Compound; Symmetry; Theory; Result; experiment
Rb2Ba3Br8; C2/m; r²SCAN+rVV10 shifted to the HSE06 gap; "refractive index at 589 nm (perpendicular to the bc plane) 1.64; refractive index at 589 nm (along c) 1.65; refractive index at 589 nm (along b) 1.65"; -
Th2TaNbN6; P21/c; r²SCAN shifted to the HSE06 gap; "refractive index at 589 nm (perpendicular to the ab plane) 3.67; refractive index at 589 nm (along b) 3.90; refractive index at 589 nm (along a) 4.28"; -
Ga2RuBr8; C2/m; r²SCAN+rVV10 shifted to the HSE06 gap; "refractive index at 589 nm (along b) 1.97; refractive index at 589 nm (at 26° from a) 2.13; refractive index at 589 nm (at 22° from c) 2.22"; -
Rb3SbSe4; Pnma; r²SCAN+rVV10 shifted to the HSE06 gap; "refractive index at 589 nm (along a) 2.40; refractive index at 589 nm (along b) 2.37; refractive index at 589 nm (along c) 2.22"; -
Cs2InI5; I4mm; r²SCAN shifted to the HSE06 gap + spin-orbit coupling; "refractive index at 589 nm (across c) 2.12; refractive index at 589 nm (along c) 1.97"; -
Ba2InAlO5; P63/mmc; r²SCAN shifted to the HSE06 gap; "refractive index at 589 nm (across c) 1.86; refractive index at 589 nm (along c) 1.91"; -
NiSb2Se4; C2/m; r²SCAN+rVV10 shifted to the HSE06 gap; "refractive index at 589 nm (nearly perpendicular to the ab plane) 4.09; refractive index at 589 nm (at 4° from a) 4.58; refractive index at 589 nm (along b) 4.89"; -
FrY(CO3)2; C2/c; r²SCAN shifted to the HSE06 gap; "refractive index at 589 nm (at 21° from c) 1.66; refractive index at 589 nm (along b) 1.71; refractive index at 589 nm (at 42° from a) 1.75"; -
orthorhombic-I HfO2; -; r²SCAN shifted to the HSE06 gap; "refractive index at 589 nm (along a) 2.11; refractive index at 589 nm (along b) 2.16; refractive index at 589 nm (along c) 2.13"; HfO2 (phase not stated): refractive index 1.95 (infrared)
C5H9NO5Rh; P-1; r²SCAN+rVV10 shifted to the HSE06 gap; "refractive index at 589 nm (at 33° from b) 1.62; refractive index at 589 nm (at 32° from a) 1.67; refractive index at 589 nm (at 44° from c) 1.93"; -
Li2MnF4; P4322; r²SCAN+U shifted to the HSE06 gap; "refractive index at 589 nm (across c) 1.44; refractive index at 589 nm (along c) 1.43"; -
HfVO4; I41md; r²SCAN+U shifted to the HSE06 gap; "refractive index at 589 nm (across c) 2.44; refractive index at 589 nm (along c) 2.38"; -